crystal & space group & system & functional & remark & formation energy relative to that of Sb's most stable site (extreme Ti-rich limit, where a native defect costs no energy) [eV] & formation energy relative to that of Sb's most stable site (extreme Si-rich limit, where a native defect costs no energy) [eV] & formation energy relative to that of Sb's most stable site (chemical potentials midway between their two extremes) [eV] \\
\hline
TiSi2 & Fddd & Sb on Si's site, with a the shortest axis and c the longest & RPBE & not checked against measurements & 0.00 & 0.30 & 0.00 \\